Computed values

r2SCAN run on NiO₃Rb₄ [R3] finished: atomic volume = 23 Å^3/atom